wurtzite AlN (space group P63mc), B on Al's site next to interstitial H, in its lowest form at each charge | HSE (remark: not checked against measurements) | transition level above the valence band top at a hydrostatic volume change of -1.5% (+1/-1) 3.938 eV | transition level above the valence band top at a hydrostatic volume change of +1.5% (+1/-1) 3.912 eV | transition level above the valence band top at -2% biaxial strain in the (001) plane (+1/-1) 4.109 eV | transition level above the valence band top at +2% biaxial strain in the (001) plane (+1/-1) 3.725 eV | transition level above the valence band top at -1% strain under uniaxial stress along [100] in the most favourable orientation (+1/-1) 3.972 eV | transition level above the valence band top at +1% strain under uniaxial stress along [100] in the most favourable orientation (+1/-1) 3.893 eV
HfO2 (space group Pca21), F on O's site next to Ti on Hf's site, in its lowest form at each charge | HSE (remark: the supercell may bias an open shell's anisotropy; its two charges lie on unlike sites or axes; not checked against measurements) | transition level above the valence band top at a hydrostatic volume change of -1.5% (+1/0) 3.402 eV | transition level above the valence band top at a hydrostatic volume change of +1.5% (+1/0) 3.298 eV | transition level above the valence band top at -2% biaxial strain in the (001) plane (+1/0) 3.396 eV | transition level above the valence band top at +2% biaxial strain in the (001) plane (+1/0) 3.321 eV | transition level above the valence band top at -1% strain under uniaxial stress along [100] (+1/0) 3.317 eV | transition level above the valence band top at +1% strain under uniaxial stress along [100] (+1/0) 3.377 eV
MgO (space group Fm-3m), B on Mg's site, in its lowest form at each charge | HSE (remark: the supercell may bias an open shell's anisotropy; not checked against measurements) | transition level above the valence band top at a hydrostatic volume change of -1.5% (0/-1) 6.361 eV | transition level above the valence band top at a hydrostatic volume change of +1.5% (0/-1) 6.104 eV | transition level above the valence band top at -2% biaxial strain in the (001) plane in the most favourable orientation (0/-1) 6.330 eV | transition level above the valence band top at +2% biaxial strain in the (001) plane in the most favourable orientation (0/-1) 5.792 eV | transition level above the valence band top at -1% strain under uniaxial stress along [110] in the most favourable orientation (0/-1) 6.261 eV | transition level above the valence band top at +1% strain under uniaxial stress along [110] in the most favourable orientation (0/-1) 6.113 eV
4H-silicon carbide (space group P63mc), Tc replacing Si, charge-state-specific ground-state geometry | HSE (remark: not checked against measurements) | transition level above the valence band top at a hydrostatic volume change of -1.5% (+1/0) 1.636 eV | transition level above the valence band top at a hydrostatic volume change of +1.5% (+1/0) 1.595 eV | transition level above the valence band top at -2% biaxial strain in the (001) plane (+1/0) 1.597 eV | transition level above the valence band top at +2% biaxial strain in the (001) plane (+1/0) 1.470 eV | transition level above the valence band top at -1% strain under uniaxial stress along [100] in the most favourable orientation (+1/0) 1.545 eV | transition level above the valence band top at +1% strain under uniaxial stress along [100] in the most favourable orientation (+1/0) 1.560 eV
wurtzite zinc oxide, Mn replacing Zn, charge-state-specific ground-state geometry | HSE (remark: not checked against measurements) | transition level above the valence band top at a hydrostatic volume change of -1.5% (+1/0) 1.113 eV | transition level above the valence band top at a hydrostatic volume change of +1.5% (+1/0) 1.093 eV | transition level above the valence band top at -2% biaxial strain in the (001) plane (+1/0) 1.090 eV | transition level above the valence band top at +2% biaxial strain in the (001) plane (+1/0) 1.195 eV | transition level above the valence band top at -1% strain under uniaxial stress along [100] in the most favourable orientation (+1/0) 1.092 eV | transition level above the valence band top at +1% strain under uniaxial stress along [100] in the most favourable orientation (+1/0) 1.117 eV
corundum (alumina), C replacing Al paired with an O interstitial, charge-state-specific ground-state geometry | HSE (remark: not checked against measurements) | transition level above the valence band top at a hydrostatic volume change of -1.5% (+1/-1) 3.062 eV | transition level above the valence band top at a hydrostatic volume change of +1.5% (+1/-1) 2.935 eV | transition level above the valence band top at -2% biaxial strain in the (001) plane (+1/-1) 3.111 eV | transition level above the valence band top at +2% biaxial strain in the (001) plane (+1/-1) 2.690 eV | transition level above the valence band top at -1% strain under uniaxial stress along [100] in the most favourable orientation (+1/-1) 2.994 eV | transition level above the valence band top at +1% strain under uniaxial stress along [100] in the most favourable orientation (+1/-1) 2.941 eV
wurtzite gallium nitride (space group P63mc), K replacing Ga, charge-state-specific ground-state geometry | HSE (remark: not checked against measurements) | transition level above the valence band top at a hydrostatic volume change of -1.5% (-1/-2) 1.636 eV | transition level above the valence band top at a hydrostatic volume change of +1.5% (-1/-2) 1.612 eV | transition level above the valence band top at -2% biaxial strain in the (001) plane (-1/-2) 1.594 eV | transition level above the valence band top at +2% biaxial strain in the (001) plane (-1/-2) 1.488 eV | transition level above the valence band top at -1% strain under uniaxial stress along [100] in the most favourable orientation (-1/-2) 1.593 eV | transition level above the valence band top at +1% strain under uniaxial stress along [100] in the most favourable orientation (-1/-2) 1.594 eV
zincblende boron nitride, C replacing N, charge-state-specific ground-state geometry | HSE (remark: not checked against measurements) | transition level above the valence band top at a hydrostatic volume change of -1.5% (+1/0) 0.224 eV | transition level above the valence band top at a hydrostatic volume change of +1.5% (+1/0) 0.309 eV | transition level above the valence band top at -2% biaxial strain in the (001) plane in the most favourable orientation (+1/0) 0.065 eV | transition level above the valence band top at +2% biaxial strain in the (001) plane in the most favourable orientation (+1/0) 0.173 eV | transition level above the valence band top at -1% strain under uniaxial stress along [110] in the most favourable orientation (+1/0) 0.163 eV | transition level above the valence band top at +1% strain under uniaxial stress along [110] in the most favourable orientation (+1/0) 0.228 eV